Calculated properties

Calculations on Mo_Sn-doped Zn2SnO4 (P4122) at 25% site fraction, 3.1×10²¹ Mo/cm³ (periodic dopants in charge state q = 0, undoped lattice parameters from r2SCAN, w/o SOC) with TASK on r²SCAN geometries (remark: not checked against measurements) yield a calculated mean energy of the second-lowest majority-spin Mo d level in the gap (above the valence band edge) of 2.79 eV, a calculated bottom of the second-lowest majority-spin Mo d level in the gap (above the valence band edge) of 2.62 eV, a calculated top of the second-lowest majority-spin Mo d level in the gap (above the valence band edge) of 2.98 eV, a filling of the second-lowest majority-spin Mo d level in the gap of 0.0 % and a share on Mo of the second-lowest majority-spin Mo d level in the gap of 76 %.

With r²SCAN on HSE06 geometries, we obtain for La on Hf's site next to interstitial Li in monoclinic HfO2 (P21/c) (charge +1, spin 1/2, about C1 symmetry, nucleus: Hf with 7 O at 2.01 to 2.21 Å, 2.21 Å from the atom with the most spin) a net spin on the atom (in its Voronoi cell) of -0.005 electrons.

With r²SCAN molecular dynamics, we obtain for the recoil ejection of MoCl from the surface of initially clean Mo(100) with 2.5 Cl atoms added per nm² (collective kick of the MoCl unit (shared ligands in) along the surface normal, outward, 9 Mo–Mo and 1 Cl–Mo bonds to the surface, Mo at −2.12 Å relative to the highest atom, 0.79 nm² cell, 0 K, one 8.093 eV trajectory) a gain in potential energy (at 15.98 fs) of 1.32 eV, a gain in potential energy (at 33.83 fs) of 2.96 eV, a gain in potential energy (at 54.13 fs) of 4.15 eV, a gain in potential energy (at 77.26 fs) of 5.07 eV, a gain in potential energy (at 102.59 fs) of 5.76 eV and a gain in potential energy (at 137.41 fs) of 6.28 eV.

Calculations on the Hf_Ge–Al_Ge complex in hexagonal GeO2 (charge 0, spin 1/2, about C1 symmetry, nucleus: Al with 4 O at 1.71 to 1.81 Å, part of the defect, 1.81 Å from the atom with the most spin) with r²SCAN on HSE06 geometries (remark: HSE06, which gave the structure, may spread the hole too far) yield a quadrupole coupling eQVzz/h of ²⁷Al of 12.8 MHz and a net spin on the atom (in its Voronoi cell) of -0.013 electrons.